Computed values

Formula & Symmetry & Functional & Result \\
\hline
LiZr$_3$TaN$_6$ & Fdd2 & r2SCAN meta-GGA & volume 12 Å^3/atom \\
W$_{15}$O$_{42}$(PO$_4$)$_2$ & R$\bar{3}$ & r2SCAN meta-GGA & formation energy from the elements -2.3 eV/atom \\